Relaxed structures from a DFT study of the reaction Ti(N(CH3)2)2Cl2* → Ti(N(CH3)2)Cl2* + N(CH3)2* on Si-terminated C54-TiSi2(111) precovered with 8.8 Cl per nm²

They can include metastable forms and reference structures, such as a clean host or a free molecule. Learned potentials proposed many of the starting structures, and made any amorphous part.

A slab (Cl12Si48Ti24), relaxed in rev-vdW-DF2 with the first 30 atoms held:
84
Lattice="11.8869 0 0 -3.2621 11.4608 0 0 0 25" pbc="T T F"
Si 0.07 2.651 6
Si 6.014 2.651 6
Si 2.945 6.471 6
Si 8.889 6.471 6
Si -0.123 10.292 6
Si 5.82 10.292 6
Si 3.042 1.896 6.934
Si 8.986 1.896 6.934
Si -0.026 5.716 6.934
Si 5.917 5.716 6.934
Si 2.849 9.536 6.934
Si 8.792 9.536 6.934
Ti 5.072 0.384 7.256
Ti 11.016 0.384 7.256
Ti 2.004 4.204 7.256
Ti 7.947 4.204 7.256
Ti -1.065 8.024 7.256
Ti 4.879 8.024 7.256
Ti -0.968 3.448 8.19
Ti 4.975 3.448 8.19
Ti 1.907 7.269 8.19
Ti 7.85 7.269 8.19
Ti -1.162 11.089 8.19
Ti 4.782 11.089 8.19
Si 1.062 1.936 8.512
Si 7.005 1.936 8.512
Si 3.937 5.757 8.512
Si 9.88 5.757 8.512
Si 0.868 9.577 8.512
Si 6.812 9.577 8.512
Si 9.985 1.218 9.438
Si 6.868 5.007 9.425
Si -2.176 8.845 9.435
Si 3.813 8.864 9.425
Si 3.961 1.227 9.467
Si 0.89 5.062 9.458
Si 2.899 3.505 9.732
Si 8.83 3.453 9.695
Si -0.2 7.331 9.685
Si 5.818 7.282 9.705
Si 2.658 11.12 9.68
Si 8.707 11.116 9.695
Si 2.906 6.622 10.511
Si 5.851 10.333 10.537
Si 0.009 2.7 10.587
Si 8.755 6.462 10.608
Si 5.96 2.691 10.706
Si -0.235 10.342 10.695
Ti 7.971 1.111 10.988
Ti 4.838 5.039 10.964
Ti 1.833 8.872 11.061
Ti 7.791 8.762 11.183
Ti 2.08 1.259 11.269
Ti -1.063 4.998 11.262
Ti 10.956 0.362 11.847
Ti 4.804 7.994 11.9
Si 3.838 10.321 11.923
Ti 4.992 0.375 12.024
Ti 7.821 4.111 11.966
Ti 1.858 4.206 12.049
Si 0.974 6.638 11.967
Ti -1.253 7.898 12
Si 9.818 2.543 12.127
Si 6.715 6.377 12.14
Si 4.08 2.924 12.172
Si -2.159 10.401 12.184
Si 6.041 10.21 12.929
Si 3.182 6.315 12.983
Si 0.386 1.962 13.283
Si 9.104 5.852 13.313
Cl -0.149 4.248 13.52
Cl 8.584 8.113 13.542
Cl 3.118 0.791 13.634
Si 5.944 3.269 13.602
Cl 1.584 9.804 13.582
Cl 8.879 2.866 14.112
Si -0.629 9.902 14.126
Cl 6.23 1.125 14.204
Cl -0.339 7.697 14.43
Cl 2.77 4.733 14.514
Cl 0.545 1.764 15.362
Cl 9.261 5.705 15.411
Cl 5.854 4.101 15.524
Cl -0.855 10.31 16.138
